Calculated properties

rev-vdW-DF2 run on surface reaction BCl3_ads → BCl2_ads + Cl_ads on single-crystal W(110) finished: breaking Cl-B bond distance at the TS = 2.22 Å, magnitude of the imaginary frequency at the transition state in the rigid-slab approximation = 262 cm⁻¹, Q_ads^TS (Bader, net) = -1.00 e, E_ZPE(TS) − E_ZPE(IS) = -0.03 eV
rev-vdW-DF2 run on the reaction BCl3* → BCl2* + Cl* on Rh(211) finished: breaking Cl-B bond distance at the TS = 2.17 Å, magnitude of the imaginary frequency at the transition state in the rigid-slab approximation = 192 cm⁻¹, Q_ads^TS (Bader, net) = -0.36 e, E_ZPE(TS) − E_ZPE(IS) = -0.02 eV